Q: What does r2SCAN give for Hf<sub>4</sub>SnAsN<sub>2</sub> (space group P-6m2, #187)?
A: The cell volume per atom is 16 Å³ per atom.

Task: estimate the r2SCAN result for Y<sub>2</sub>Au<sub>5</sub>Zn<sub>5</sub> (space group Pmmm, #47).
Answer: bare Drude plasma energy 4.93 eV, minimum Drude plasma frequency over polarization directions 4.14 eV, ħω of the lowest plasmon 9.80 eV, plasmonic figure of merit −ε′/ε″ at 633 nm 0.98, solar-weighted absorptance of an optically thick sample 32 % and light transmittance τ<sub>v</sub> of a 10 nm layer 44 %

Q: What does r2SCAN+U give for Na<sub>2</sub>NiSi<sub>4</sub>O<sub>10</sub> (space group P-1, #2)?
A: The Curie–Weiss temperature is 4.9 K.

Q: What does r2SCAN give for Fr<sub>2</sub>NaScF<sub>6</sub> (space group Fm-3m, #225)?
A: The band gap pressure coefficient is -23.8 meV/GPa, the theoretical change in band gap per unit volumetric strain is 0.92 eV, the theoretical dE_g^dir/d ln V is 1.02 eV and the bulk modulus B is 38.8 GPa.